First-principles data

compound & symmetry & system & method & result & measured \\
\hline
uranyl fluoride & R$\bar{3}$m, no. 166 & atomically thin sheet, 4 monolayers & rVV10+SOC & hole mass (harmonic mean over directions) 4.716 m_e & - \\
ordered Cd$_{0.5}$Zn$_{0.5}$Se$_{0.5}$Te$_{0.5}$ & Pmn2$_{1}$, no. 31 & - & optPBE-vdW & theoretical widest gap near the Fermi level 0.346 eV; theoretical gap between filled and empty levels 0.346 eV & - \\
Ta$_{2}$Co$_{3}$Si (10$\bar{1}$0) surface & P6$_{3}$/mmc, no. 194 & 12.5 Å thick film & PBEsol & density of states within about 0.2 eV of the Fermi level 1.100 states/eV per atom & - \\
Ti$_{5}$NbC$_{2}$N$_{4}$ & P3m1, no. 156 & neutral vacancy on the nitrogen sublattice (site 1 of 4), 48-atom cell, chemical potentials of the pure elements & PET-OMAD-S (machine-learned potential) & formation energy 2.26 eV & - \\
NiAu (001) surface & P4/nmm, no. 129 & 13.9 Å thick film & HSE06 & magnetic moment 0.38 μB/atom & - \\
Au$_{2}$Cu$_{3}$InSn$_{6}$ & P$\bar{3}$m1, no. 164 & - & PET-OMat-S (machine-learned potential) & shear modulus (Hill average) 18.13 GPa; Young's modulus (Hill average) 49.82 GPa; elastic constant C11 87.04 GPa; elastic constant C12 55.52 GPa; elastic constant C13 53.69 GPa; elastic constant C33 92.61 GPa & - \\
V$_{8}$Pd & I4/mmm, no. 139 & - & HSE06 & theoretical band gap 0.00 eV & - \\
MgZrAuAg & F-43m & neutral Ag-on-Mg antisite, 32-atom cell, from the pure elements & r2SCAN & formation energy 0.74 eV & - \\
bismuth selenobromide & P6$_{3}$mc, no. 186 & atomically thin sheet, 3 monolayers & HSE12 & theoretical band gap 1.74 eV & bulk BiSeBr (Pnma): optical gap 1.54 eV (light polarised E perpendicular to c) \\
V2WMoS8 & P3m1 & neutral Mo-on-V antisite (site 1 of 2), 36-atom cell & HSE06+D3(BJ) & density of states within about 0.4 eV of the Fermi level 0.081 states/eV per atom; spin polarisation near the Fermi level -52.76 %; net spin moment of the cell 4.964 μB; largest spin moment on one atom 1.076 μB & - \\
Bi4STe5 & P1 & Se substituting for Te (site 5 of 5), 1 in 15 & rVV10 & theoretical widest gap near the Fermi level 0.323 eV; theoretical gap between filled and empty levels 0.323 eV & - \\
tantalum pentoxide & Cmmm, no. 65 & tin-on-tantalum substitution, Sn doping level: 25% & DD-r2SCANH & theoretical widest gap near the Fermi level 3.259 eV; theoretical gap between filled and empty levels 0.143 eV; net spin moment of the cell 1 μB; largest spin moment on one atom 0.226 μB & undoped Ta2O5 (phase not stated): band gap 4.0 eV (approximate) \\